{"formula": "tetragonal BaNbAs", "sg": "P4/nmm, tetragonal", "xc": "DFT (r2SCAN)", "density of states within about 0.4 eV of the Fermi energy [states/eV per atom]": 0.410}
{"formula": "monoclinic Y5ScN6", "sg": "C2/m, monoclinic", "case": "Hf_Y center (site 3 of 3), 1 out of 15", "xc": "hybrid DFT (HSE06)", "theoretical widest band gap in the vicinity of the Fermi level [eV]": 0.950, "theoretical highest occupied to lowest unoccupied eigenvalue gap [eV]": 0.000}
{"formula": "hexagonal FrZnAs", "sg": "P63/mmc, hexagonal", "case": "neutral As_Zn center, 24 atoms per supercell", "xc": "DFT (r2SCAN)", "remark": "doubtful: the moment doesn't fit the electron count, so bands are partly filled on this k-mesh", "M_tot per cell [μB]": 0.556, "largest atomic spin magnetic moment [μB]": 0.080}
{"formula": "Mg3V2O8", "sg": "R-3m", "case": "(0001) surface, 13.7 Å film", "xc": "TASK", "E_vac − E_CBM [eV]": 5.20}
{"formula": "stannite Cu2CdSiTe4", "case": "Ti_Cu center, 1 out of 8", "xc": "DFT (r2SCAN)", "cell length a [angstrom]": 6.203, "c [angstrom]": 11.94, "mean distance between the dopant and its 4 nearest neighbours [angstrom]": 2.745, "volumetric strain based on volume per atom [%]": 2.524}
{"formula": "tetragonal Ru2NiCu", "sg": "P4/mmm, tetragonal", "case": "Fe_Cu center, 1 out of 9", "xc": "DFT (r2SCAN)", "cell length a [angstrom]": 2.580, "c [angstrom]": 7.445, "mean distance between the dopant and its 12 nearest neighbours [angstrom]": 2.623, "volumetric strain based on volume per atom [%]": 0.114}
{"formula": "tetragonal InSn3", "sg": "I4/mmm, tetragonal", "case": "Pb_In center, 1 out of 8", "xc": "GAM", "remark": "doubtful", "density of states within about 0.4 eV of the Fermi energy [states/eV per atom]": 0.504}
{"formula": "V4Mo3", "sg": "R-3m", "case": "(0001) surface, 18.6 Å film", "xc": "r²SCAN+SOC", "theoretical band gap [eV]": 0.00}
{"formula": "orthorhombic Li2TlCl3(010)", "sg": "Immm, orthorhombic", "case": "film thickness 10.2 Å", "xc": "DFT (PBEsol)", "theoretical E_g^dir [eV]": 3.995}
{"formula": "monoclinic ScCr2Te4(001)", "sg": "C2/m, monoclinic", "case": "film thickness 12.2 Å", "xc": "DFT (r2SCAN)", "surface energy per unit area [J m⁻²]": 0.80}
{"formula": "monoclinic TaSnS4", "sg": "P21/m, monoclinic", "xc": "r²SCAN+D3(BJ)", "volume [Å³/atom]": 21.3}
{"formula": "triclinic In4GaBAs6", "sg": "P1, triclinic", "case": "Al_B center, 1 out of 4", "xc": "DFT (PBEsol)", "theoretical highest occupied to lowest unoccupied eigenvalue gap [eV]": 0.000}
{"formula": "orthorhombic HfPd8Al2", "sg": "Immm, orthorhombic", "xc": "DFT (PBEsol)", "density of states within about 0.4 eV of the Fermi energy [states/eV per atom]": 0.340}
{"formula": "Na2AgAuTe2", "sg": "P-6m2", "xc": "DFT (PBEsol)", "volume [Å³/atom]": 25.8}
{"formula": "tetragonal PtCu8", "sg": "I4/mmm, tetragonal", "xc": "DFT (PBEsol)", "lowest zone-centre optic mode frequency (negative when imaginary) [cm⁻¹]": 120.2}
{"formula": "geikielite (magnesium metatitanate)", "xc": "hybrid DFT (HSE06)", "theoretical widest band gap in the vicinity of the Fermi level [eV]": 5.369, "theoretical highest occupied to lowest unoccupied eigenvalue gap [eV]": 5.369, "lab value": "band gap 3.7 eV (298 K)"}
{"formula": "VIr2Te4Se2", "sg": "Cm", "xc": "DFT (r2SCAN)", "volume [Å³/atom]": 23.5}
{"formula": "Mg2AlGa3O8", "sg": "R-3m", "xc": "SevenNet-l3i5 (machine-learned potential)", "E_form [eV per atom]": -2.34}
{"formula": "tetragonal PdCuAsO", "sg": "P4/nmm, tetragonal", "xc": "MACE-MPA-0 (machine-learned potential)", "lowest zone-centre optic mode frequency (negative when imaginary) [cm⁻¹]": 29.35}
{"formula": "monoclinic VCl3 (vanadium(III) chloride)", "sg": "C2/m, monoclinic", "case": "sheet, 1 monolayer", "xc": "r²SCAN+D3(BJ)", "remark": "doubtful", "IP [eV]": 6.64}
{"formula": "rhombohedral MoGeO2(11-20)", "sg": "R-3m, rhombohedral", "case": "film thickness 5.6 Å", "xc": "PET-MAD-S 1.6 (machine-learned potential)", "surface energy per unit area [J m⁻²]": 1.02}
{"formula": "hexagonal SnMoTe4", "sg": "P-6m2, hexagonal", "case": "neutral H_i center, 24 atoms per supercell", "xc": "r²SCAN+rVV10", "maximum host-atom displacement [angstrom]": 0.154}
{"formula": "hexagonal Mg4IrPtIn2(11-20)", "sg": "P-6m2, hexagonal", "case": "film thickness 11.5 Å", "xc": "DFT (PBEsol)", "work function [eV]": 4.25}
{"formula": "trigonal ordered Rb0.5Na2.5As", "sg": "P3m1, trigonal", "xc": "M11", "median of the optical transition energies [eV]": 7.984}